Q: What does SOGGA give for RuNiPtGa (F4̄3m) (at the lattice parameters of RuNiPtAl)?
A: The density of states within about 0.2 eV of the Fermi level is 1.429 states/eV per atom, the mean Fermi velocity is 1.695 10⁵ m/s and the largest spin moment on one atom is 0.000 μB.

Q: What does WC give for AlGa₂ (I4/mmm) (at the lattice parameters of InGa₂)?
A: The calculated band gap is 0.00 eV.

Task: estimate the HSE06+D3 result for SeS (P1).
Answer: volume 29.0 Å³/atom

Q: What does PET-OMat-S (machine-learned potential) give for LaCu₂Ga₂ (P4/nmm)?
A: The lowest optical phonon at the zone centre (negative if imaginary) is 35.05 cm⁻¹.

Task: estimate the HSE06 result for face-centered cubic Mo.
Answer: density of states within about 0.2 eV of the Fermi level 0.922 states/eV per atom and mean Fermi velocity 6.693 10⁵ m/s

Q: What does r2SCAN+D3(BJ) give for C₆H₁₄N₄O₆ (P2₁/c) (+1.5% (100) biaxial strain)?
A: The calculated band gap is 3.55 eV.

Q: What does MACE-MPA-0 (machine-learned potential) give for Cu₂ZnCl₄ (I4̄2m)?
A: The volume is 23.3 Å³/atom.

Q: What does DD-r2SCANH give for BeZn₄Se₅ (I4̄)?
A: The calculated smallest direct gap is 3.125 eV.

Task: estimate the r2SCAN result for Ti₂W₅ (Fmmm) (-2.25% (001) biaxial strain).
Answer: volume 15.6 Å³/atom

Task: estimate the PBEsol result for Ge₂Si (I4/mmm) (I4/mmm symmetry prior to optimization).
Answer: volume 19.1 Å³/atom

Q: What does PBEsol give for Co3Al3Si (R-3m)?
A: The transverse speed of sound in a polycrystal is 4.166 km/s and the elastic Debye temperature is 597.4 K.

Q: What does HSE06 give for CaSnO₃ (R3̄) (shear strain of +0.75% between the [0001] and [11̄00] directions)?
A: The calculated smallest direct gap is 5.108 eV, the energy relative to the unstrained cell is 0.137 meV/atom and the shear stress is 0.445 GPa.